Computed values

We ran harmonic transition-state theory on r2SCAN+rVV10//rev-vdW-DF2 on the reaction Hdmap* → dmap* + H* on Al-terminated NiAl(100) (Hdmap: 1-dimethylamino-2-propanol, dmap: 1-dimethylamino-2-propoxide) (remark: the same calculation in rev-vdW-DF2 missed its lab check on barriers) and found that its log10 k$_{fwd}$ (s⁻¹) at 200 °C is 12.5, its log10 k$_{fwd}$ (s⁻¹) at 300 °C is 12.6, its log10 k$_{fwd}$ (s⁻¹) at 400 °C is 12.6, its log₁₀(k_−1/s⁻¹), reverse step, per site with θ = 1 for each reacting adsorbate, T = 300 °C is -2.8 and its log10 of the reactive sticking probability at 300 °C is 0.0.
When the reaction Rh(C2H4)2(acac)* → Rh(C2H4)2* + acac* on Rh(111) precovered with 10.2 O per nm² (1.57 nm² cell, acac: acetylacetonate) is calculated with harmonic transition-state theory on rev-vdW-DF2 (remark: this method missed its lab check on clean surfaces' barriers; includes a transfer of charge that depends on the cell, and is probably overstated; may be too fast, as any rise to the separated fragments isn't counted), the log10 k$_{fwd}$ (s⁻¹) at 200 °C is -3.9, the log10 k$_{fwd}$ (s⁻¹) at 300 °C is -0.8 and the log10 k$_{fwd}$ (s⁻¹) at 400 °C is 1.4.